Computed values

a Σ3(112) grain boundary in Cu with Si for its tight atom / PET-MAD (a learned potential) / E$_{seg}$ per defect: 0.0305 eV / grain-boundary energy γ$_{GB}$: 0.687 J m⁻² / excess volume: 0.921 Å
C-doped Mo Σ5(310) GB (interstitial site 3) / PET-MAD (a learned potential) / E$_{seg}$ per defect: -2.15 eV / excess volume: 0.377 Å
a Σ11(113) grain boundary in Cu with O in hole 1, in a 4-fold cell / DFT (r2SCAN) / E$_{seg}$ per defect: -0.719 eV / grain-boundary energy γ$_{GB}$: 0.0845 J m⁻² / excess volume: 0.271 Å / specific GB resistivity γ: 0.3011 fΩ m²
Σ17(530) Co GB (variant 2) with S_i in void 1 / PET-OMATPES (a learned potential) / E$_{seg}$ per defect: -2.30 eV / grain-boundary energy γ$_{GB}$: 0.464 J m⁻² / excess volume: 0.463 Å
Σ11(113) grain boundary in Cu with C in hole 2 and C for its tight atom, in a 4-fold cell / PET-MAD (a learned potential) / E$_{seg}$ per defect: 0.521 eV / grain-boundary energy γ$_{GB}$: 0.738 J m⁻² / excess volume: 0.597 Å
Mo Σ3(112) grain boundary with vacancies at both the loose site and the tight site (3-fold supercell) / PET-MAD (a learned potential) / E$_{seg}$ per defect: -0.143 eV / grain-boundary energy γ$_{GB}$: 2.78 J m⁻² / excess volume: 0.648 Å
a Σ5(310) grain boundary in Mo with C in hole 1 and C in hole 2 and S for its tight atom / PET-MAD (a learned potential) / E$_{seg}$ per defect: -1.26 eV / excess volume: 1.62 Å
Σ3(112) grain boundary in W with S at interstitial site 1 and substitutional O at the loose site, in a 2-fold supercell / PET-MAD (a learned potential) / E$_{seg}$ per defect: -1.60 eV / excess volume: 1.08 Å
Σ3(112) molybdenum grain boundary with oxygen segregated to interstitial site 1 / PET-MAD (a learned potential) / E$_{seg}$ per defect: -2.18 eV / grain-boundary energy γ$_{GB}$: -2.27 J m⁻² / excess volume: 0.492 Å
Σ5(310) grain boundary in Cu with a vacancy at the loose site / PET-MAD (a learned potential) / E$_{seg}$ per defect: 0.17 eV / grain-boundary energy γ$_{GB}$: 2.02 J m⁻² / excess volume: 0.923 Å
Σ5(310) grain boundary in Cu, second form, with S for its roomy atom / PET-MAD (a learned potential) / E$_{seg}$ per defect: -0.906 eV / excess volume: 1.05 Å
Ru (20$\bar{2}$3) grain boundary with O at interstitial site 1, substitutional S at the loose site and a vacancy at the tight site / r2SCAN (on a learned potential's structure, coarse mesh) / E$_{seg}$ per defect: -2.21 eV / grain-boundary energy γ$_{GB}$: -0.109 J m⁻²